Simulation summary

## chalcopyrite magnesium silicon nitride, Al at the Si position (Al_Si), doped with 12.5% aluminum
PBEsol results
lattice constant a: 4.616 Å
lattice constant c: 8.087 Å
mean distance from the doped site to its 4 nearest neighbours: 1.873 Å
change in volume per atom: 1.494 %